Calculated properties

[ωB97X-D3(BJ)] gaseous PtCl2(CO)2⁻, doublet, anion of: dicarbonyldichloroplatinum: shortest distance from the central platinum atom to a ligand chlorine atom = 2.350 Å, maximum centre-to-ligand Pt–Cl distance = 2.435 Å, shortest distance from the central platinum atom to a ligand carbon atom = 1.853 Å, maximum centre-to-ligand Pt–C distance = 2.008 Å, C–Pt–C angle = 94 deg, minimum C-Pt-Cl angle = 87 deg
[ωB97X-D3(BJ)] gaseous PtCl2(CO)⁻, doublet, anion of: carbonyldichloroplatinum: shortest distance from the central platinum atom to a ligand chlorine atom = 2.322 Å, maximum centre-to-ligand Pt–Cl distance = 2.422 Å, d(Pt–C) = 1.826 Å, minimum C-Pt-Cl angle = 94 deg, θ_max(C–Pt–Cl) = 165 deg, Cl–Pt–Cl angle = 102 deg